Calculated properties

ZnWO<sub>4</sub> (zinc tungstate) in I4<sub>1</sub>/a, No. 88 by r2SCAN+rVV10 -> ΔH<sub>f</sub> -2.1 eV atom⁻¹; vs experimental value: ZnWO4 (P2/c): formation enthalpy = -293 kcal/mol (298 K)
Ba<sub>2</sub>IrO<sub>3</sub> in Immm, No. 71 by GGA-PBEsol -> Θ<sub>D</sub> (elastic) 324.0 K
Pb<sub>2</sub>Sb<sub>2</sub>O<sub>4</sub>BrCl in Amm2, No. 38, -0.8% uniaxial strain parallel to [001] by BEEF-vdW -> cell volume per atom 21 Å³ per atom
Te<sub>2</sub>SbAsI<sub>2</sub> in Pm, No. 6 by r2SCAN+D4+SOC -> cell volume per atom 36 Å³ per atom